r2SCAN+rVV10 gives the reaction F* + H* → HF(g) (recombinative desorption) at two bonded surface atoms (Si-F and Si-H) on Si(110) surface with all other surface sites capped by H (periodic surface cell, 1.25 nm²) a ΔE_ZPE of activation of -0.07 eV and a zero-point energy correction to the reaction energy to the separated products of -0.04 eV.
r2SCAN+rVV10 gives the etch step (*O)3ZrF + HCl(g) → (*O)2ZrClF···*OH (HCl adding across the Zr-O back bond; Zr in place of the reacting Si atom) on α-cristobalite SiO2(101) with 4.9 single silanols per nm² (1.63 nm² cell) (remark: a lower adsorbed state, with the proton already passed, may exist) a ZPE correction to E_a (adsorbed state → TS) of -0.04 eV and a ΔE_ZPE of adsorption into the pre-reaction state of 0.05 eV.
r2SCAN+rVV10 predicts that the etch step (*Ge)(*Si)SiCl2 + HCl(g) → (*Si)SiCl3 + *GeH (HCl breaking the Si-Ge back bond; once the site has reacted with 1 Cl2) on Cl-terminated Si0.5Ge0.5(100)-(2×1) surface with one Cl per dimer atom (1.22 nm^2 surface supercell) (remark: includes the strain of a crowded layer; one random arrangement of the alloy) has a ΔZPE of activation from the adsorbed state of -0.09 eV, a change in zero-point energy from the separated reactants to the transition state of -0.06 eV and a ZPE correction to E_ads before reaction of 0.03 eV.